DFT results

Compound	System	Functional	Remark	¹⁷O quadrupolar coupling constant C_Q [MHz]
InGaZnO4 in the amorphous phase	O atom (bonded to 1 In, 1 Ga and 2 Zn; 2.89 Å from the defect) at interstitial H (charge +1; as a hydroxyl; nearest metals Zn at 2.2 Å, In at 2.6 Å, Ga at 2.7 Å, In at 2.8 Å and Ga at 2.9 Å)	LAK on r2SCAN geometries	such values missed their lab check; a learned potential made the glass	2.25